Computed values

monoclinic gallium sesquioxide, iron on the gallium site neighboring chlorine on the oxygen site, charge +1, spin 5/2, on the O site with 3 Ga at a mean 1.91 Å and the Ga site with 6 O at a mean 2.00 Å, about C1 symmetry, nucleus: Cl with 2 Ga at 2.27 to 2.40 Å and 1 Fe at 2.40 Å, part of the defect, 2.4 Å from the atom with the most spin by HSE (remark: the isotropic part lacks core polarization; in a test radical the isotropic part was over 25% off the all-electron value) -> chlorine-35 hyperfine interaction principal value closest to zero 4.79 MHz, intermediate-magnitude principal value of the ³⁵Cl hyperfine tensor 4.98 MHz, ³⁵Cl principal hyperfine coupling constant of largest magnitude 12.3 MHz